DFT results

gaseous Mo(CO)5(PF3)⁻, doublet, anion of: pentacarbonyl(trifluorophosphine)molybdenum | ωB97X-D3(BJ) | largest C–Mo–P bond angle: 171 °
gaseous Mo(CO)5(PH3)⁺, doublet, cation of: pentacarbonyl(phosphine)molybdenum | ωB97X-D3(BJ) | largest C–Mo–P bond angle: 178 °